DFT results

At the r²SCAN level, Sr3Ru8Ge8 [C222] (no spin) shows a ρ of 6.75 g/cc, an E$_{coh}$ of 4.92 eV per atom and an electronic density of states at the Fermi level N(E$_{F}$) of 0.28 per eV per atom.
According to GGA-PBE, orthorhombic LiTcO$_{4}$ [Cmcm, orthorhombic] has a ρ of 3.25 g/cc, an energy relative to the most stable decomposition products of 34 meV/atom and an E$_{coh}$ of 5.21 eV per atom.
At the r²SCAN level, tetragonal MnPdCuGe [I$\bar{4}$m2, tetragonal] shows a ρ of 8.74 g/cc, an E$_{coh}$ of 3.99 eV per atom and an electronic density of states at the Fermi level N(E$_{F}$) of 0.317 per eV per atom.
At the r2SCAN+rVV10 level, monoclinic MgSnBr$_{4}$ [C2/m, monoclinic] shows a ρ of 4.22 g/cc, an energy relative to the most stable decomposition products of 48 meV/atom and an E$_{coh}$ of 3.09 eV per atom.